Simulation summary

r2SCAN gives MoPdS4 [P2_1/c] (with the lattice vectors of MoPdSe4) a mean distance to the nearest neighbour of 2.343 Å and a mean distance from the S site to its 4 nearest neighbours of 2.567 Å.
r2SCAN gives Ba3PtPd8 [R-3m] (with the lattice vectors of Ca3PtPd8) a mean distance to the nearest neighbour of 2.769 Å and a mean distance from the Ba site to its first shell of neighbours of 3.290 Å.
PBEsol predicts that PbWO4 [C2/c] (with the lattice vectors of CeWO4) has a mean distance to the nearest neighbour of 1.898 Å and a mean distance from the Pb site to its 8 nearest neighbours of 2.474 Å.
r2SCAN predicts that pyrite-type GeN2 [Pa-3] (+1% biaxial strain in the (001) plane, other dimensions held) has a mean distance to the nearest neighbour of 1.644 Å, a shortest distance from N to its first shell of neighbours of 1.460 Å and a longest distance from N to its first shell of neighbours of 1.460 Å.
r2SCAN predicts that CaCuO2 [Cmmm] (+3% biaxial strain in the (010) plane, other dimensions held) has a mean distance to the nearest neighbour of 2.086 Å, a shortest distance from O to its first shell of neighbours of 1.949 Å and a longest distance from O to its first shell of neighbours of 1.980 Å.
HSE06 predicts that CsScMnCl6 [P312] (on the lattice of CsScMnBr6) has a mean distance to the nearest neighbour of 2.692 Å and a mean distance from the Cl site to its 2 nearest neighbours of 2.581 Å.
r2SCAN predicts that B27 TiSi (shear strain of +3% between the [010] and [001] directions) has a mean distance to the nearest neighbour of 2.459 Å, a shortest distance from Ti to its first shell of neighbours of 2.553 Å and a longest distance from Ti to its first shell of neighbours of 2.753 Å.
PBEsol gives Cu2CrGaO4 [P-3m1] (120° spin-spiral state) a mean distance to the nearest neighbour of 1.873 Å.
r2SCAN+D3(BJ) gives Pt3PdSe8 [R-3m] (+1.8% shear strain between [11-20] and [0001]) a mean distance to the nearest neighbour of 2.506 Å, a shortest distance from Pt to its first shell of neighbours of 2.505 Å and a longest distance from Pt to its first shell of neighbours of 2.507 Å.
PBEsol gives TaMnIr6 [P4/mmm] (two-up, one-down spin sequence) a mean distance to the nearest neighbour of 2.689 Å.
r2SCAN gives YAlPAs [Cm] (with the lattice vectors of SbAlPAs) a mean distance to the nearest neighbour of 2.542 Å and a mean distance from the Y site to its 4 nearest neighbours of 2.922 Å.
r2SCAN gives Ni2CuGa [P4/mmm] (on the lattice of Ni2CuSn) a mean distance to the nearest neighbour of 2.618 Å and a mean distance from the Ga site to its 12 nearest neighbours of 2.639 Å.
r2SCAN gives PtCu6Al [P-6m2] (with the lattice vectors of PtCu6In) a mean distance to the nearest neighbour of 2.624 Å and a mean distance from the Al site to its 12 nearest neighbours of 2.650 Å.
PBEsol predicts that MnFe3C4 [Pmm2] (on the lattice of MnFe3B4) (remark: doubtful: a control may not isolate what it is meant to, or may not be quite as described) has a mean distance to the nearest neighbour of 1.877 Å and a mean distance from the C site to its 2 nearest neighbours of 1.885 Å.
r2SCAN gives Pb5Bi2OSe [P4/mmm] (on the lattice of Ba5Bi2OSe) a mean distance to the nearest neighbour of 3.094 Å and a mean distance from the Pb site to its first shell of neighbours of 3.242 Å.
r2SCAN predicts that Ta2TiSi3C6 [P3m1] (+3% equibiaxial strain in (11-20), other strain components zero) has a mean distance to the nearest neighbour of 1.990 Å, a shortest distance from Ti to its first shell of neighbours of 2.021 Å and a longest distance from Ti to its first shell of neighbours of 2.198 Å.